non-crystalline InGaZnO4, O atom (bonded to 1 In, 1 Ga and 1 Zn; 2.42 Å from the defect) at interstitial H (charge +1; as a hydroxyl; nearest metals Ga at 2.6 Å, In at 2.6 Å, Zn at 2.6 Å, Zn at 2.9 Å and Ga at 3.2 Å) by HSE06 on r2SCAN geometries (remark: such values missed their lab check; a learned potential made the glass; includes a lasting rearrangement of the glass) => ¹⁷O QCC (C_Q) 5.63 MHz